Computed values

| Compound | Symmetry | Case | Method | Remark | Result | measured |
|---|---|---|---|---|---|---|
| TiGeO4 | I4_1md | - | HSE06 | - | theoretical least direct gap 3.16 eV | - |
| CaW2Al4 | I4/mmm | - | r2SCAN | - | phonon-limited resistivity at 300 K along the best direction in r2SCAN 16.90 μΩ cm | - |
| Cu2Ga3Se4Br3 | Pm | gap: HSE06, wavelength: 589, thickness: 500 | r²SCAN+D4 with independent particles and HSE06's gap, where absorption reaches 1 per μm | - | photon energy at which absorption reaches 1 per μm 1.99 eV | - |
| Sc2Se3 | C2/m | - | HSE06 | - | theoretical least direct gap 2.16 eV | Sc2Se3 (Fddd): band gap 2.13 eV |
| NaHgSbSe3 | P2_13 | - | r²SCAN+rVV10 | - | net magnetic moment 0.00 μB/atom | - |
| SrB2O4 | Pbcn | - | r²SCAN+rVV10 | without LO-TO splitting | highest zone-center phonon frequency 1591 cm-1 | - |
| NaBe2As2 | P-3m1 | - | PBEsol | - | logarithmic mean energy of the phonons that couple 9.1 meV; London penetration depth without defects 60 nm; coherence length without defects 398 nm; spread of the superconducting gap over the Fermi surface 42 %; product of λ and the phonons' mean square energy 363 meV² | - |
| SrTh(O2)3 | Pm-3 | - | r2SCAN | - | formation energy -2.30 eV/atom | - |
| PbZnF6 | R-3 | - | HSE06 | - | theoretical band gap 4.13 eV | - |
| LiBi2SbO6 | P2_1/c | - | r2SCAN | - | electronic permittivity 5.38; lowest optical vibration -19 cm⁻¹; highest vibration at Γ, with the longitudinal shift 657 cm⁻¹ | - |
| YBeAlSi2 | P3m1 | - | r2SCAN | - | formation energy -0.33 eV/atom | - |
| ordered Hf0.5Zr0.5OSe | P2_1 | - | r2SCAN | - | net magnetic moment 0.00 μB/atom | - |
| Lu4Nb3SbO16 | C2 | - | r2SCAN | - | volume 11.9 Å³/atom | - |
| CaIn2SnO6 | R3 | - | HSE06 | - | theoretical least direct gap 3.54 eV; density 6.27 g/cm³; energy above competing phases 29 meV/atom | - |
| Ca3Rh2Cd4 | P-62m | - | r2SCAN | - | density 6.30 g/cm³; cohesive energy 2.72 eV/atom; states at Fermi level 0.456 per eV per atom | - |
| Bi2HgSe2Cl4 | C2/m | - | r2SCAN | - | energy above competing phases -2 meV/atom | - |